Simulation summary

Compound  Space group  Theory  Result
Sc₂CaSe₃  Immm  DFT (r2SCAN)  unscreened plasma frequency 4.31 eV; rms Fermi velocity ⟨v_F²⟩^(1/2) 5.77 ×10⁵ m/s; ρ·λ 15.6 ×10⁻¹⁶ Ω m²; ω_p,min 3.81 eV; ω_p,max 4.64 eV; ρ_0λ along the best axis 13.3 ×10⁻¹⁶ Ω m²
Al₃Au₄Cu  I4/mmm  DFT (r2SCAN)  unscreened plasma frequency 7.12 eV; rms Fermi velocity ⟨v_F²⟩^(1/2) 12.0 ×10⁵ m/s; ρ·λ 12.3 ×10⁻¹⁶ Ω m²; ω_p,min 5.75 eV; ω_p,max 7.72 eV; ρ_0λ along the best axis 10.9 ×10⁻¹⁶ Ω m²
GaAuSr  P6̄m2  DFT (r2SCAN)  unscreened plasma frequency 5.49 eV; rms Fermi velocity ⟨v_F²⟩^(1/2) 7.44 ×10⁵ m/s; ρ·λ 12.9 ×10⁻¹⁶ Ω m²; ω_p,min 5.09 eV; ω_p,max 5.67 eV; ρ_0λ along the best axis 12.9 ×10⁻¹⁶ Ω m²
LiYPd2P2  P-3m1  DFT (r2SCAN)  unscreened plasma frequency 5.37 eV; rms Fermi velocity ⟨v_F²⟩^(1/2) 6.72 ×10⁵ m/s; ρ·λ 11.8 ×10⁻¹⁶ Ω m²; ω_p,min 4.99 eV; ω_p,max 5.55 eV; ρ_0λ along the best axis 10.7 ×10⁻¹⁶ Ω m²
Ni₂Sc₃Y  Pmc2₁  DFT (r2SCAN)  unscreened plasma frequency 2.51 eV; rms Fermi velocity ⟨v_F²⟩^(1/2) 2.39 ×10⁵ m/s; ρ·λ 19.8 ×10⁻¹⁶ Ω m²; ω_p,min 1.83 eV; ω_p,max 2.86 eV; ρ_0λ along the best axis 14.4 ×10⁻¹⁶ Ω m²
GaZnY  P6₃/mmc  DFT (r2SCAN)  unscreened plasma frequency 3.79 eV; rms Fermi velocity ⟨v_F²⟩^(1/2) 5.48 ×10⁵ m/s; ρ·λ 21.3 ×10⁻¹⁶ Ω m²; ω_p,min 2.51 eV; ω_p,max 4.29 eV; ρ_0λ along the best axis 17.9 ×10⁻¹⁶ Ω m²
InPt₄Rh  C2/m  DFT (r2SCAN)  unscreened plasma frequency 4.38 eV; rms Fermi velocity ⟨v_F²⟩^(1/2) 3.29 ×10⁵ m/s; ρ·λ 9.45 ×10⁻¹⁶ Ω m²; ω_p,min 3.62 eV; ω_p,max 4.87 eV; ρ_0λ along the best axis 8.04 ×10⁻¹⁶ Ω m²
AlPt₂Pd₆  C2/m  DFT (r2SCAN)  unscreened plasma frequency 5.03 eV; rms Fermi velocity ⟨v_F²⟩^(1/2) 3.43 ×10⁵ m/s; ρ·λ 7.92 ×10⁻¹⁶ Ω m²; ω_p,min 3.76 eV; ω_p,max 5.87 eV; ρ_0λ along the best axis 5.81 ×10⁻¹⁶ Ω m²
SnGa₂Pd₅  I4/mcm  DFT (r2SCAN)  unscreened plasma frequency 4.75 eV; rms Fermi velocity ⟨v_F²⟩^(1/2) 6.36 ×10⁵ m/s; ρ·λ 14.5 ×10⁻¹⁶ Ω m²; ω_p,min 4.28 eV; ω_p,max 4.96 eV; ρ_0λ along the best axis 13.4 ×10⁻¹⁶ Ω m²
BiSrBa  F4̄3m  r²SCAN+rVV10  unscreened plasma frequency 2.93 eV; rms Fermi velocity ⟨v_F²⟩^(1/2) 5.22 ×10⁵ m/s; ρ·λ 30.6 ×10⁻¹⁶ Ω m²
TiNi14Zn  P4/mmm  DFT (r2SCAN)  unscreened plasma frequency 3.60 eV; rms Fermi velocity ⟨v_F²⟩^(1/2) 2.21 ×10⁵ m/s; ρ·λ 11.6 ×10⁻¹⁶ Ω m²; ω_p,min 2.93 eV; ω_p,max 3.89 eV; ρ_0λ along the best axis 10.7 ×10⁻¹⁶ Ω m²
Al₃Pd₄Sc  R3̄m  DFT (r2SCAN)  unscreened plasma frequency 5.97 eV; rms Fermi velocity ⟨v_F²⟩^(1/2) 7.44 ×10⁵ m/s; ρ·λ 10.5 ×10⁻¹⁶ Ω m²; ω_p,min 5.74 eV; ω_p,max 6.08 eV; ρ_0λ along the best axis 10.1 ×10⁻¹⁶ Ω m²
Zn₆Au₂Cu  C2/m  DFT (r2SCAN)  unscreened plasma frequency 7.80 eV; rms Fermi velocity ⟨v_F²⟩^(1/2) 12.4 ×10⁵ m/s; ρ·λ 10.4 ×10⁻¹⁶ Ω m²; ω_p,min 7.13 eV; ω_p,max 8.35 eV; ρ_0λ along the best axis 9.31 ×10⁻¹⁶ Ω m²
InZnAu₄Cu₂  R3̄m  DFT (r2SCAN)  unscreened plasma frequency 7.88 eV; rms Fermi velocity ⟨v_F²⟩^(1/2) 12.2 ×10⁵ m/s; ρ·λ 9.96 ×10⁻¹⁶ Ω m²; ω_p,min 7.18 eV; ω_p,max 8.21 eV; ρ_0λ along the best axis 9.25 ×10⁻¹⁶ Ω m²
Sn₃Sr₅  I4/mcm  DFT (r2SCAN)  unscreened plasma frequency 0.56 eV; rms Fermi velocity ⟨v_F²⟩^(1/2) 1.92 ×10⁵ m/s; ρ·λ 379 ×10⁻¹⁶ Ω m²; ω_p,min 0.51 eV; ω_p,max 0.58 eV; ρ_0λ along the best axis 328 ×10⁻¹⁶ Ω m²
La2TaMoN5  P21  DFT (r2SCAN)  unscreened plasma frequency 0.78 eV; rms Fermi velocity ⟨v_F²⟩^(1/2) 1.66 ×10⁵ m/s; ρ·λ 142 ×10⁻¹⁶ Ω m²; ω_p,min 0.53 eV; ω_p,max 1.04 eV; ρ_0λ along the best axis 82.1 ×10⁻¹⁶ Ω m²
TaCoNiRh  Pmmm  DFT (r2SCAN)  unscreened plasma frequency 3.47 eV; rms Fermi velocity ⟨v_F²⟩^(1/2) 4.64 ×10⁵ m/s; ρ·λ 21.4 ×10⁻¹⁶ Ω m²; ω_p,min 3.09 eV; ω_p,max 3.72 eV; ρ_0λ along the best axis 19.3 ×10⁻¹⁶ Ω m²
BaIr  P63/mmc  DFT (r2SCAN)  unscreened plasma frequency 4.91 eV; rms Fermi velocity ⟨v_F²⟩^(1/2) 8.07 ×10⁵ m/s; ρ·λ 19.4 ×10⁻¹⁶ Ω m²; ω_p,min 1.72 eV; ω_p,max 8.16 eV; ρ_0λ along the best axis 7.74 ×10⁻¹⁶ Ω m²
SnGaAg₂Te₄  Fmm2  r²SCAN+rVV10  unscreened plasma frequency 2.42 eV; rms Fermi velocity ⟨v_F²⟩^(1/2) 5.52 ×10⁵ m/s; ρ·λ 49.8 ×10⁻¹⁶ Ω m²; ω_p,min 0.77 eV; ω_p,max 3.96 eV; ρ_0λ along the best axis 19.1 ×10⁻¹⁶ Ω m²
Y₆CTe₃S₂  C2/m  DFT (r2SCAN)  unscreened plasma frequency 3.22 eV; rms Fermi velocity ⟨v_F²⟩^(1/2) 4.90 ×10⁵ m/s; ρ·λ 24.0 ×10⁻¹⁶ Ω m²; ω_p,min 2.09 eV; ω_p,max 3.66 eV; ρ_0λ along the best axis 18.9 ×10⁻¹⁶ Ω m²
Ag3CrCl2F6  C2/m  r²SCAN+U  unscreened plasma frequency 0.91 eV; rms Fermi velocity ⟨v_F²⟩^(1/2) 1.50 ×10⁵ m/s; ρ·λ 96.9 ×10⁻¹⁶ Ω m²; ω_p,min 0.63 eV; ω_p,max 1.29 eV; ρ_0λ along the best axis 52.2 ×10⁻¹⁶ Ω m²
Y4Ag2GaAl  R-3m  DFT (r2SCAN)  unscreened plasma frequency 2.85 eV; rms Fermi velocity ⟨v_F²⟩^(1/2) 3.48 ×10⁵ m/s; ρ·λ 22.2 ×10⁻¹⁶ Ω m²; ω_p,min 2.84 eV; ω_p,max 2.87 eV; ρ_0λ along the best axis 22.1 ×10⁻¹⁶ Ω m²
GdCo9Si4  I4/mcm  DFT (r2SCAN)  unscreened plasma frequency 2.31 eV; rms Fermi velocity ⟨v_F²⟩^(1/2) 2.74 ×10⁵ m/s; ρ·λ 28.9 ×10⁻¹⁶ Ω m²; ω_p,min 2.23 eV; ω_p,max 2.48 eV; ρ_0λ along the best axis 25.8 ×10⁻¹⁶ Ω m²
NiTaB₃  Cmcm  DFT (r2SCAN)  unscreened plasma frequency 3.78 eV; rms Fermi velocity ⟨v_F²⟩^(1/2) 3.40 ×10⁵ m/s; ρ·λ 15.2 ×10⁻¹⁶ Ω m²; ω_p,min 3.50 eV; ω_p,max 3.99 eV; ρ_0λ along the best axis 14.5 ×10⁻¹⁶ Ω m²
Ag₂Cs₆O  P6₃mc  DFT (r2SCAN)  unscreened plasma frequency 1.44 eV; rms Fermi velocity ⟨v_F²⟩^(1/2) 2.89 ×10⁵ m/s; ρ·λ 71.4 ×10⁻¹⁶ Ω m²; ω_p,min 1.25 eV; ω_p,max 1.53 eV; ρ_0λ along the best axis 67.1 ×10⁻¹⁶ Ω m²
W₄VNb₅  P4/mmm  DFT (r2SCAN)  unscreened plasma frequency 5.36 eV; rms Fermi velocity ⟨v_F²⟩^(1/2) 4.87 ×10⁵ m/s; ρ·λ 9.29 ×10⁻¹⁶ Ω m²; ω_p,min 4.20 eV; ω_p,max 5.86 eV; ρ_0λ along the best axis 7.77 ×10⁻¹⁶ Ω m²
Ag₂TiMg  Fm3̄m  DFT (r2SCAN)  unscreened plasma frequency 3.45 eV; rms Fermi velocity ⟨v_F²⟩^(1/2) 3.73 ×10⁵ m/s; ρ·λ 17.2 ×10⁻¹⁶ Ω m²
AgPd₅S  P4/mmm  DFT (r2SCAN)  unscreened plasma frequency 4.16 eV; rms Fermi velocity ⟨v_F²⟩^(1/2) 4.96 ×10⁵ m/s; ρ·λ 14.9 ×10⁻¹⁶ Ω m²; ω_p,min 3.83 eV; ω_p,max 4.77 eV; ρ_0λ along the best axis 10.9 ×10⁻¹⁶ Ω m²
La3Cu4Ga4  Immm  DFT (r2SCAN)  unscreened plasma frequency 3.70 eV; rms Fermi velocity ⟨v_F²⟩^(1/2) 3.74 ×10⁵ m/s; ρ·λ 14.4 ×10⁻¹⁶ Ω m²; ω_p,min 2.77 eV; ω_p,max 4.25 eV; ρ_0λ along the best axis 10.3 ×10⁻¹⁶ Ω m²
AlFeMn  I4mm  DFT (r2SCAN)  unscreened plasma frequency 5.81 eV; rms Fermi velocity ⟨v_F²⟩^(1/2) 3.72 ×10⁵ m/s; ρ·λ 9.12 ×10⁻¹⁶ Ω m²; ω_p,min 5.79 eV; ω_p,max 5.82 eV; ρ_0λ along the best axis 8.30 ×10⁻¹⁶ Ω m²
InAg₄Ba  F4̄3m  DFT (r2SCAN)  unscreened plasma frequency 4.49 eV; rms Fermi velocity ⟨v_F²⟩^(1/2) 6.43 ×10⁵ m/s; ρ·λ 16.0 ×10⁻¹⁶ Ω m²
PtMgSi  Pnma  DFT (r2SCAN)  unscreened plasma frequency 4.77 eV; rms Fermi velocity ⟨v_F²⟩^(1/2) 7.15 ×10⁵ m/s; ρ·λ 16.7 ×10⁻¹⁶ Ω m²; ω_p,min 3.03 eV; ω_p,max 5.87 eV; ρ_0λ along the best axis 11.5 ×10⁻¹⁶ Ω m²